Computed values

We ran PBEsol on r²SCAN+rVV10 geometries on a free-standing (112) slab of tetragonal (P42/nmc) HfO2 with 8 cation layers (indexed on a 3.6 × 3.6 × 5.2 Å cell, with 1 × (O added as a peroxide) on each face per 36 Å² cell) (remark: not checked against measurements; the bare film is only metastable) and found that its ΔE per O added as peroxide (from bare film + O2, ΔE < 0 favourable) is -0.694 eV.
When the reaction chd* → cyclo[CH2CHCHCHCHCH]* + H* on Si/Ti-terminated C54-TiSi2(131) (axes a < b < c) (chd: 1,3-cyclohexadiene) is calculated with harmonic transition-state theory on r²SCAN+rVV10//rev-vdW-DF2 (remark: the same calculation in rev-vdW-DF2 missed its lab check on barriers), the decadic logarithm of the forward rate coefficient in s⁻¹ at 200 °C is 7.2, the decadic logarithm of the forward rate coefficient in s⁻¹ at 300 °C is 8.2, the decadic logarithm of the forward rate coefficient in s⁻¹ at 400 °C is 8.8, the log10 of the site-normalized backward rate constant in s⁻¹ at unit coverages, 300 °C is 9.2 and the log₁₀ of the surface reaction probability per collision from the gas phase at 300 °C is 0.0.
When a parallel bilayer of GaSe sliding from AbbA BccB to AbbA CaaC stacking (at -4% biaxial strain, sites lettered from the bottom, anions in capitals) is calculated with DFT-LDA (remark: not checked against measurements; the LDA lacks long-range dispersion), the interlayer binding energy is 8.45 meV Å⁻².
When I migration by the interstitial mechanism in Ni3Al [Pm-3m] (at rest I takes a site of Al and pushes that atom out, under 1 bar each of HI and H2, as if the solution stayed dilute and no compound formed) is calculated with RPBE + harmonic transition-state theory on rescaled r²SCAN geometries and vibrations (remark: not checked against measurements; run without spin, though r2SCAN would give the crystal moments; the lowest interstitial has a host atom off its site, which may take a high barrier to reach; in the undisturbed crystal it would dissolve less, bind to vacancies much more strongly and perhaps move faster; the small cell strains the interstitial, raising its energy; the small cell strains the saddle, raising its energy; one saddle of the network is mostly a move of host atoms, with an assumed prefactor; reaching this path from the most stable site may cost more), the log10 P (permeability in atoms/m/s, T = 100 °C) is -82.1, the log10 P (permeability in atoms/m/s, T = 400 °C) is -38.0 and the log10 P (permeability in atoms/m/s, T = 800 °C) is -17.6.
We ran TASK on r²SCAN geometries on the P6₃mc phase of GaN with 1.39% of its nitrogen atoms replaced by bismuth (6.1×10²⁰ cm⁻³) (periodic array of neutral dopants, at the undoped r2SCAN lattice, no spin-orbit coupling) (remark: not checked against measurements) and found that its ratio of free-carrier concentration in the host bands to dopant concentration is 0.00.
We ran r²SCAN on HSE06 geometries on a defect pair of a C dopant on an O site and a C dopant on an O site in m-zirconia (charge -1, spin 1/2, on the O site with 4 Zr at a mean 2.21 Å and the O site with 3 Zr at a mean 2.09 Å, about C1 symmetry, nucleus: Zr with 6 O at 2.11 to 2.21 Å and 1 C at 2.41 Å, 2.95 Å from the atom with the most spin) (remark: this charge is never the stable one) and found that its spin density integrated over the atom's Voronoi cell is 0.069 electrons.
When the etch step PF3(g) → F (on 3 Sr and 1 Ti) + PF2 (on 1 O and 2 Sr), with the surface's Ti-O, Sr-O and Sr-O parted (PF3 breaking its P-F bond) on pristine SrO-terminated (001) facet of SrTiO3 in its tetragonal phase (1.21 nm² cell) is calculated with r²SCAN+rVV10 (remark: the path starts from an adduct; the saddle covers only a later part of the step; the saddle may be that of another motion), the zero-point energy (ZPE) contribution to the barrier height, relative to the path's starting point is 0.00 eV.
We ran r²SCAN ΔSCF on r²SCAN+rVV10 geometries on a C atom (in C5HF6O2; bonded to O and 2 C; one of 2 alike) of reacted hexafluoroacetylacetone (enol) (split into C5HF6O2 (on Zn) and H (on O)) on wurtzite ZnO(10-10) bearing 11.9 F per nm² after fluorination (coverage 0.75 per nm²) (remark: not checked against measurements; the surface is metastable, as it has a lower form; other products may be lower; less sure, as electrons probably drifted into a level that the hole pulls down) and found that its core-level C 1s binding-energy shift (relative to C bonded to O and 2 C in gaseous Hhfac, a mean over 2 such atoms) is -0.76 eV and its final-state (screening) part of the C 1s shift (relative to C bonded to O and 2 C in gaseous Hhfac, a mean over 2 such atoms) is -1.51 eV.
We ran harmonic transition-state theory on rev-vdW-DF2 on the reaction Si3H8* → SiH3SiHSiH3* + H* on Si-terminated tetragonal WSi2(112) precovered with 14.5 Si per nm² (1.24 nm² cell) (remark: this method missed its lab check on clean surfaces' barriers; the surface itself rearranges; the layer rearranges into a lower form than its reference; the search may have missed a lower arrangement of the layer) and found that its log₁₀ of the surface reaction probability per collision from the gas phase at 300 °C is -0.6.
We ran transition-state theory on PBEsol on a hydrogen adatom on iridium (110) (remark: the same calculation in r2SCAN+rVV10 missed its lab check on barriers) and found that its k_hop,2 per path, second-easiest direction (T = 25 °C) is 2.2e+08 s⁻¹, its k_hop,2 per path, second-easiest direction (T = 100 °C) is 2e+09 s⁻¹, its k_hop,2 per path, second-easiest direction (T = 250 °C) is 2.9e+10 s⁻¹ and its k_hop,2 per path, second-easiest direction (T = 400 °C) is 1.3e+11 s⁻¹.
We ran DFT (PBEsol) on the band of the skeletal bend at N bonded to two C and Mo (mixed with the Mo-N stretch of N bonded to two C and Mo; one mode per cell) at the reacting site after the step O-H* + Mo(NtBu)2(NMe2)2 → O-Mo(NtBu)2(NMe2)* + HNMe2 on hydroxylated α-cristobalite SiO2(101) (single silanols, 4.9 OH/nm²) (1.6 nm² cell) (remark: not checked against measurements; the product may have lower forms; rough, from few k-points) and found that its integrated IR absorption intensity per cell, summed over both in-plane polarisations is 1.1 km/mol.
When a ferroelectric Pca2_1 Hf0.5Zr0.5O2(001) film sandwiched between Ta-terminated TaN(111) electrodes under short-circuit conditions (8 cation planes thick, ordered alloy, rock-salt TaN strained to fit the film, abrupt single-domain model, polarization counted from cubic fluorite, with 1/2 O added and 1/2 H added for each outermost cation at its top interface, polarized away from the top interface) is calculated with RPBE on r²SCAN+rVV10 geometries (remark: not checked against measurements; an electrode reconstructed; a band edge may be pinned at the Fermi level), the out-of-plane E-field in the film (negative if depolarizing) is 7.9 MV/cm.
When [WOCl2(OH)3]²⁻ in aqueous solution (octahedral, doublet) is calculated with ωB97M-V/SMD//B3LYP-D4 with no outer waters, the IAO-derived charge on the tungsten atom is 1.75 e, the mean IAO charge of the coordinated chlorine atoms is -0.68 e, the average IAO charge per hydroxide ligand is -0.54 e, the IAO-derived charge on the oxo (=O) ligand is -0.79 e, the net atomic charge of the most positive H from IAO population analysis is 0.383 e and the N_α − N_β on W is 0.98.
We ran r²SCAN+rVV10 on dicobalt hexacarbonyl tert-butylacetylene adsorbed on bare Cu(111) (coverage 0.67 per nm², intact) (remark: partly dissociated, with a bond stretched by over 18%) and found that its largest change in Co-Co bond length on adsorption is 1.830 Å, its largest change in d(Co–C) from the free to the adsorbed molecule is 1.353 Å and its largest change in C-C bond length on adsorption is 0.084 Å.
We ran DD-PBE0 on HSE06 geometries on Bi on La's site in hexagonal La2O3 [P-3m1] (charge +1, spin 1/2, about C3v symmetry, nucleus: La with 7 O at 2.35 to 2.71 Å, 2.48 Å from the atom with the most spin, mean of 6 alike) (remark: this charge is never the stable one) and found that its spin density integrated over the atom's Voronoi cell is 0.001 electrons.
When the polar Pca2₁ phase of ZrO2 with 6.25 cat.% In and compensating vacancies on 1.56% of O sites ((111) film at -2% biaxial strain, one quasi-random Zr30In2O63 cell, lowest unconstrained path found for polarization reversal in 32 formula units) is calculated with DFT-LDA (remark: not checked against measurements), the energy barrier to polarisation reversal, ΔE_b is 13.5 meV per formula unit.
We ran r2SCAN meta-GGA on an In atom (with a share of the trapped electrons; neighbours O at 2.14, 2.15 and 2.24 Å; nearest metal Zn at 2.52 Å; 1.83 Å from the defect) at an O vacancy with one H 2.7 Å away (charge -1; as H on metal; the missing O was bonded to 1 In, 1 Ga and 1 Zn; the metals nearest to the vacant site are Zn at 1.8 Å, In at 1.8 Å, In at 2.8 Å, In at 2.9 Å and Ga at 3.1 Å) in amorphous 4:2:3 indium-gallium-zinc oxide (remark: a learned potential made the glass; metals trap two of the electrons, and in HSE06 such forms are almost never as stable as charge +1) and found that its sphere-projected s population difference for the same atom (defective minus defect-free) is 0.22.
When the reaction Rh(CH2CHCH2)(CO)2* → Rh(CO)2* + CH2CHCH2* on Si-terminated MnP-type RhSi(011) (axes b < a < c) precovered with 3.8 CH2CHCH2 per nm² (1.58 nm² cell) is calculated with harmonic transition-state theory on r²SCAN+rVV10//rev-vdW-DF2 (remark: the same calculation in rev-vdW-DF2 missed its lab check on clean surfaces' barriers; the layer has a lower arrangement that the search missed; the saddle has no imaginary mode on a rigid slab; the surface itself rearranges; any barrier to entering the layer is left out; may be too fast, as any rise to the separated fragments isn't counted), the log10 of the reactive sticking probability at 300 °C, assuming no blocking by the layer is 0.0.
We ran r2SCAN meta-GGA on B on Mg's site next to F on O's site in MgO [Fm-3m] (charge +2, Cs symmetry, local vibrational mode: the 4th highest of 4) (remark: its lab check passed, but had no case like this) and found that its harmonic frequency is 759 cm-1 and its ω_harm (defect B: ¹¹B → ¹⁰B) is 781 cm-1.
When Ti in an interstitial position in cubic dysprosium oxide (with the pure elements as reservoirs) is calculated with HSE06 hybrid DFT (remark: a lower state may be missing; a hybrid suits this metal reservoir poorly; the guest's 4f shell is frozen; not checked against measurements), the formation energy at the VBM for charge state -2 is 14.56 eV.
When a Mo dopant on an In site in InAl3P4 [P-43m] (an ordered alloy, with the pure elements as reservoirs) is calculated with rev-vdW-DF2 with HSE06 band edges (remark: not checked against measurements), the midgap formation energy is 2.23 eV and the thermodynamically stable charge state at E_F = E_VBM + E_g/2 is 1 e.
We ran DFT-LDA on a parallel bilayer of GaSe-type InS on ZrSe2 in AbC AbbA stacking (sites lettered from the bottom, anions in capitals, strained to a common lattice) (remark: not checked against measurements) and found that its interlayer separation measured between the facing planes of atoms is 2.777 Å, its electrostatic potential difference (vacuum above minus vacuum below) is -11.1 mV, its interlayer C-mode frequency (rigid-layer approximation) is 18.7 cm-1 and its wavenumber of the rigid-layer breathing mode is 32.2 cm-1.
When the substitution step from [Ge(OH)5]⁻ to [Ge(C6H4NO2)(OH)4]⁻ in water (C6H5NO2 consumed, H2O released) (ligand, in any protonation state: picolinate) is calculated with PBE0-D3(BJ)/SMD//B3LYP-D4 with no outer waters (remark: not checked against measurements, and ωB97M-V/SMD's mean absolute error on binding constants is 9.3 log units), the logarithm of the equilibrium constant (log_10 K) at 25 °C is 4.2.
When N on O's site near the interface of SiO2 on the polar faces of GaN (6.0 Å into the amorphous SiO2 from interface 2, the N face, (000-1), of GaN against SiO2, at a site bonded to 2 Si, Fermi level at the VBM of GaN, against N2 molecules and O2 molecules) is calculated with HSE06 hybrid DFT (remark: one site in one model; a lower electronic state wasn't relaxed; includes a wider rearrangement of the stack; not converged with the cell's size; not checked against measurements), the defect formation energy in charge state +3 is 1.80 eV.
When the product complex of the gas-phase ligand exchange Cu(iPr-amd) + BCl3 → CuCl + BCl2N(C(CH3)(NCH(CH3)2))(CH(CH3)2) (singlet; iPr-amd: N,N'-diisopropylacetamidinate) is calculated with PBE0-D3(BJ)//ωB97X-D3(BJ) (remark: not checked against measurements), the H(298 K) − ΣH(free reactants, 298 K) is -293.3 kJ mol⁻¹.
When a surface Al atom (bonded to 3 N and F; 1.8 Å below the adsorbate-free surface's top heavy atom; one of 2 alike) beside intact adsorbed HBr on AlN(0001), with three F for every four top Al atoms (coverage 1.00 per nm²) is calculated with PBEsol ΔSCF on r²SCAN+rVV10 geometries (remark: its lab check passed, but had no case like this; the slab has an unscreened polarization field; the slab's own field lowers the top's lines by roughly 0.55 eV against the substrate's; at best metastable, as a reacted form is lower; a bond of the surface opens), the Al 2p3/2 binding energy shift relative to the substrate peak is 0.86 eV.
When the gas-phase silylation MnCp2 + SiH4 → Mn(SiH3)Cp + CpH is calculated with transition-state theory with Eckart tunneling on ωB97M-V//ωB97X-D3(BJ) (remark: not checked against measurements; a ground state's spin is unsure), the log10 P_rxn (per collision, T = 100 °C, high-pressure limit) is -23.3, the log10 P_rxn (per collision, T = 200 °C, high-pressure limit) is -19.1, the log10 P_rxn (per collision, T = 300 °C, high-pressure limit) is -16.3 and the log10 P_rxn (per collision, T = 400 °C, high-pressure limit) is -14.3.
When a defect pair of an Al dopant on a Ga site and F in an interstitial position in IGZO [P2/m] (with its cations ordered, net spin 2 μB at charge +1 and 1 μB at charge 0) is calculated with r2SCAN meta-GGA (remark: the same atoms are lower as another defect; one charge would lose its carrier to a band; such energies were too low in their lab check), the vertical emission energy for recombination of a conduction band electron with the defect in charge state +1 is 1.52 eV and the E_abs for hole photoemission to the valence band from q = +1 (vertical) is 0.27 eV.
We ran r2SCAN meta-GGA on a Ga atom (bonded to 5 O; 3.89 Å from the defect) at an O vacancy holding one H (charge +1; as H on metal; the missing O was bonded to 1 In and 2 Ga; nearest metals Ga at 1.8 Å, Ga at 1.9 Å, In at 2.1 Å, Ga at 3.0 Å and Ga at 3.3 Å) in amorphous In-Ga oxide (In:Ga = 1:2) (remark: not checked against measurements; a learned potential made the glass; without the cell's charged background, about 0.2 eV higher per unit of positive charge; with the core hole its sign may differ) and found that its initial-state chemical shift of the Ga 1s binding energy from its mean in the defect-free film is 0.16 eV and its Ga 1s binding energy shift in the initial-state approximation, relative to the same atom without the defect is 0.38 eV.
We ran r²SCAN+rVV10//rev-vdW-DF2 on the elementary step Ru(CH3CH(CH2)CH3)Cl3* → RuCl3* + CH3CH(CH2)CH3* over Al–Ru-terminated RuAl(110) (remark: the same calculation in rev-vdW-DF2 missed its lab check; the slab's lower magnetic state isn't used) and found that its transition-state energy relative to the adsorbed reactant is 0.81 eV.
When AlN (P63mc) with Te on 2.78% of the N sites (1.3×10²¹ cm⁻³) (periodic array of neutral dopants, at the undoped r2SCAN lattice, site symmetry m, no spin-orbit coupling) is calculated with HSE06 on r²SCAN geometries (remark: not checked against measurements; the valence band edge is ill-defined), the computed average energy of the lowest majority-spin dopant band in the gap above the VB edge is 0.31 eV, the computed bottom of the lowest in-gap impurity band (majority spin) above the VBM is 0.21 eV, the computed top of the lowest majority-spin impurity band in the gap above the valence band edge is 0.58 eV, the electron filling of the lowest-lying majority-spin impurity band within the bandgap is 100 %, the Te-projected weight of the lowest spin-majority gap impurity band is 46 % and the tellurium-neighbour weight of the lowest majority-spin impurity band in the gap is 8 %.
When the reaction Al(Me-amd)I* → AlI* + Me-amd* on Al-terminated Ni2Al3(10-11) (Me-amd: N,N'-dimethylacetamidinate) is calculated with harmonic transition-state theory on RPBE//rev-vdW-DF2, the decadic logarithm of the forward rate coefficient in s⁻¹ at 200 °C is 8.2, the decadic logarithm of the forward rate coefficient in s⁻¹ at 300 °C is 9.3, the decadic logarithm of the forward rate coefficient in s⁻¹ at 400 °C is 10.0 and the log10 of the site-normalized backward rate constant in s⁻¹ at unit coverages, 300 °C is 2.6.